Simulation summary

LC-ωPBE-D3(BJ)/SMD//B3LYP-D4 run on aqueous hydrolysis of the silicon–nitrogen bond by H2O in silicon nitride modeled as the Si(NH2)2(OH)-NHSiH3 cluster, +3 explicit H2O, pure H2O, associative (remark: this method missed its lab check) finished: ΔG for forming the fourth intermediate, an adduct, from the isolated reactants at 25 °C = 10.8 kJ mol⁻¹, Gibbs energy at 25 °C of the fifth transition state, in which the silicon–nitrogen bond breaks, measured from the separate reactants = 18.7 kJ mol⁻¹, Gibbs free energy of the product complex relative to the separated reactants at 25 °C = -40.3 kJ mol⁻¹
PBE0-D3(BJ)/SMD//B3LYP-D4 run on Si-N acid hydrolysis step in wet etching of H-rich nitride or polysilazane by aqueous H3O⁺ (cluster model SiH(NH2)2-NHSiH3), 1 M etchant, 3 more waters treated explicitly, associative channel (remark: this method missed its lab check) finished: ΔG for forming the fourth intermediate, an adduct, from the isolated reactants at 25 °C = -35.5 kJ mol⁻¹, Gibbs energy at 25 °C of transition state 5 (3 hydrogen transfers) with respect to the infinitely separated reactants = -18.8 kJ mol⁻¹, free-energy difference at 25 °C (fifth intermediate, an adduct, minus separated reactants) = -82.9 kJ mol⁻¹, free-energy change at 25 °C on going from the separated reactants to the sixth transition state (cleavage of the Si-N bond) = -65.3 kJ mol⁻¹, Gibbs free energy of the product complex relative to the separated reactants at 25 °C = -108.4 kJ mol⁻¹
DLPNO-CCSD(T)/CBS//B3LYP-D4 plus ωB97M-V/SMD solvation run on silicon nitride wet-etch step in which aqueous F⁻ with NH4⁺ breaks the Si-N bond of the model cluster SiF3-NHSiH3, associative route in 1 M pre-associated etchant with 3 extra explicit solvent waters (remark: this method missed its lab check) finished: ΔG for forming the fourth intermediate, an adduct, from the isolated reactants at 25 °C = -46.8 kJ mol⁻¹, Gibbs energy at 25 °C of the fifth transition state, in which the silicon–nitrogen bond breaks, measured from the separate reactants = -29.1 kJ mol⁻¹, Gibbs free energy of the product complex relative to the separated reactants at 25 °C = -48.5 kJ mol⁻¹
PBE0-D3(BJ)/SMD//B3LYP-D4 run on aqueous-phase reaction of HF, aided by H3O⁺, with the silicon nitride model compound Si(NH2)3-N(SiH3)2 to break the Si–N bond, associative route in 1 M pre-associated etchant with 3 extra explicit solvent waters (remark: this method missed its lab check) finished: ΔG for forming the fourth intermediate, an adduct, from the isolated reactants at 25 °C = -151.3 kJ mol⁻¹, Gibbs energy at 25 °C of transition state 5 (2 hydrogen transfers) with respect to the infinitely separated reactants = -75.4 kJ mol⁻¹, free-energy difference at 25 °C (fifth intermediate, an adduct, minus separated reactants) = -87.5 kJ mol⁻¹, free-energy change at 25 °C on going from the separated reactants to the sixth transition state (cleavage of the Si-N bond) = -77.6 kJ mol⁻¹, Gibbs free energy of the product complex relative to the separated reactants at 25 °C = -179.5 kJ mol⁻¹
LC-ωPBE-D3(BJ)/SMD//B3LYP-D4 run on aqueous cleavage of the Si-O bond of Si(CH2SiH3)(OH)2-OSiH3 (a cluster model of a low-k film or a silane's monolayer) by HF with H3O⁺, associative route in 1 M pre-associated etchant with 3 extra explicit solvent waters (remark: this method missed its lab check) finished: ΔG for forming the fourth intermediate, an adduct, from the isolated reactants at 25 °C = 47.5 kJ mol⁻¹, Gibbs free energy of the product complex relative to the separated reactants at 25 °C = 14.6 kJ mol⁻¹
ωB97M-V/C-PCM//B3LYP-D4 run on aqueous cleavage of the Si-N bond of Si(SiH3)(NH2)2-NHSiH3 (a cluster model of silicon-rich nitride) by HF with H3O⁺, associative route in 1 M pre-associated etchant with 3 extra explicit solvent waters (remark: this method missed its lab check) finished: ΔG for forming the fourth intermediate, an adduct, from the isolated reactants at 25 °C = -121.8 kJ mol⁻¹, Gibbs energy at 25 °C of the fifth transition state, in which the silicon–nitrogen bond breaks, measured from the separate reactants = -112.4 kJ mol⁻¹, Gibbs free energy of the product complex relative to the separated reactants at 25 °C = -139.9 kJ mol⁻¹